First-principles data

Calculations on a (100) thin film of ScAuAg (thickness ~9 Å, Zn replacing the outermost Ag atoms) with HISS+SOC yield a DOS within ~0.2 eV of EF of 0.302 states/eV per atom.

With HSE06, we obtain for monoclinic Ba4Zn2BiSb3 in Cm, No. 8 a mean bond length at the Bi site for 2-fold coordination of 3.073 Å and a mean bond length at the Sb site for 2-fold coordination of 2.859 Å.

With HSE06, we obtain for the (100) facet of orthorhombic Ba3Ge4 in Immm, No. 71 (d_slab = 8.5 Å) (remark: doubtful: it includes the strain energy of another functional's geometry) a specific surface energy of 0.41 J/m2.

With TASK, we obtain for a neutral Fe vacancy in V6MoFe in Pm-3 (32-atom cell) a DOS within ~0.4 eV of EF of 1.085 states/eV per atom.

Calculations on tetragonal Sc2GeTe4 in I-4m2, No. 119 with r2SCAN yield an a-axis length of 5.911 Å, a c-axis length of 11.71 Å, a crystallographic density Dx of 5.462 g/cm³, a mean distance to the closest neighbouring atom of 2.909 Å and a shortest interatomic distance of 2.887 Å.

Calculations on the (11-20) facet of rhombohedral In2TeSe in R-3m, No. 166 (d_slab = 4.2 Å) with WC yield a DOS within ~0.2 eV of EF of 0.496 states/eV per atom.

With PBEsol, we obtain for monoclinic PtZn4Ag4 in Cm, No. 8 (remark: doubtful: the cells may differ in a second way, such as a distortion that only some of them made, so their differences needn't come from the stated change) a DOS within ~0.4 eV of EF of 0.278 states/eV per atom.

Calculations on the (100) facet of tetragonal Hg3SeTe2 in I-4m2, No. 119 (d_slab = 6.8 Å) with HSE03 yield a computed bandgap of 1.10 eV.

With PET-OMat-S (machine-learned potential), we obtain for a tungsten substitutional on silicon (W_Si) in wurtzite-stannite MgCu2SiSe4 (1 of 4 replaced) a ΔE_sub of 2.34 eV.

Calculations on the neutral germanium self-interstitial (Ge_i) in tetragonal Ba5Ge2Bi in I4/mcm, No. 140 (32-atom simulation cell) with HISS yield a DOS within ~0.4 eV of EF of 0.310 states/eV per atom.

Calculations on the (010) facet of orthorhombic HgZnS2 in Pna2_1, No. 33 (d_slab = 15.9 Å) with r2SCAN+SOC yield a conduction band minimum below the vacuum level of 4.50 eV.

Calculations on HfZrPt16 in C2/m with PBEsol yield a mean bond length at the Hf site for 12-fold coordination of 2.779 Å and a mean bond length at the Zr site for 12-fold coordination of 2.783 Å.

With PBEsol, we obtain for the (100) facet of orthorhombic ScTi2N2 in Immm, No. 71 (d_slab = 9.3 Å) an E_vac − EF of 3.13 eV.

Calculations on a titanium substitutional on indium (Ti_In) in rhombohedral In2S3 in R-3c, No. 167 (1 of 16 replaced) with r2SCAN+rVV10 yield a net spin magnetization integrated over the cell of 0.926 Bohr magnetons and a highest spin moment of any atom of 0.747 Bohr magnetons.

Calculations on the (100) facet of monoclinic K2CN2 in C2/m, No. 12 (d_slab = 5.4 Å) with HSE06 yield a computed bandgap of 2.70 eV.

Calculations on the neutral tungsten vacancy (V_W) in tetragonal Nb2WCrC2 in P4mm, No. 99 (24-atom simulation cell) with r2SCAN yield a DOS within ~0.4 eV of EF of 0.456 states/eV per atom.

With HSE06, we obtain for the (100) facet of monoclinic Nb2Se in C2/m, No. 12 (d_slab = 13.9 Å) a computed bandgap of 0.00 eV.

Calculations on a neutral zirconium antisite on the palladium site (Zr_Pd) (8-fold site) in tetragonal Mg3ZrPd4 in P4/mmm, No. 123 (pure-element reservoirs, 32-atom supercell) with r2SCAN yield a formation enthalpy of 2.85 eV.

With HSE06, we obtain for monoclinic Ba2SiO4 in P2_1/m, No. 11 a computed bandgap of 6.01 eV.

With SevenNet-0 (machine-learned potential), we obtain for trigonal Sr3Al3Ge2NbO14 in P321, No. 150 a formation enthalpy of -2.73 eV atom⁻¹.

Calculations on the (001) facet of monoclinic MoSi2O6 in C2/c, No. 15 (d_slab = 7.3 Å) with HSE06 yield a mean distance to the closest neighbouring atom of 1.641 Å, a geometric slab thickness excluding atomic radii of 7.169 Å and a shortest interatomic distance of 1.522 Å.

Calculations on the neutral platinum vacancy (V_Pt) in tetragonal PtCu6 in I4/mmm, No. 139 (supercell of 35 atoms, under platinum-rich conditions) with PET-OMat-S (machine-learned potential) yield a formation enthalpy of 1.35 eV.

Calculations on a neutral Si vacancy in Fe5Al4Si in P4/mmm (40-atom cell) with PBEsol yield an average nearest-neighbor outward relaxation at the defect site of -0.043 Å and a maximum host-atom displacement Δr_max of 0.053 Å.

Calculations on H substituting for O (site 3 of 4) in Sr2GeO4 in P21/c (1 in 16) with r2SCAN yield a net spin magnetization integrated over the cell of 1 Bohr magnetons and a highest spin moment of any atom of 0.152 Bohr magnetons.

Calculations on the neutral platinum vacancy (V_Pt) (next to 2 Ga, 8 Pt and 2 Y) in tetragonal YPt6Ga in P4/mmm, No. 123 (32-atom simulation cell) with HSE06 yield a DOS within ~0.4 eV of EF of 0.436 states/eV per atom.

With HSE06, we obtain for the (10-10) facet of trigonal La3Bi2Se in P-3m1, No. 164 (d_slab = 7.8 Å) an E_vac − EF of 2.86 eV.

Calculations on HfTe4 in P4/mcc with HSE06 yield a formation enthalpy of -0.61 eV atom⁻¹.

Calculations on monoclinic Pd3TeSe3 in Cm, No. 8 with PBEsol yield a formation enthalpy of -0.32 eV atom⁻¹.

Calculations on a bismuth substitutional on titanium (Bi_Ti) in cubic Ti3Pt in Pm-3n, No. 223 (1 of 24 replaced) with OFR2 (remark: doubtful: it includes the strain energy of another functional's geometry) yield a ΔE_sub of 1.11 eV.

Calculations on triclinic Ba2Mg3Si4 in P-1, No. 2 with PBEsol yield a DOS within ~0.4 eV of EF of 0.301 states/eV per atom.

Calculations on a silicon substitutional on gallium (Si_Ga) in trigonal In5GaP2As4 in P3m1, No. 156 (1 of 4 replaced) with HSE06 yield a computed HOMO-LUMO gap of 0.000 eV.

Calculations on a (001) thin film of Ca3Mg2In2 (film thickness ~10 Å, plane indexed on the ordered lattice, Li replacing the outermost Ca atoms) with LDA yield an E_vac − EF of 3.17 eV.